r2SCAN+DMFT at 600 K with a fixed double counting, paramagnetic gives orthorhombic Fe6Mn2Ta in Imm2, No. 44 a DMFT spectral gap in the paramagnetic state of 0.0 eV, a highest DMFT-calculated instantaneous local moment along the quantization axis of 3.63 μ_B and a maximum persistent local moment μ_loc (one Cartesian component, paramagnetic DMFT) of 3.43 μ_B.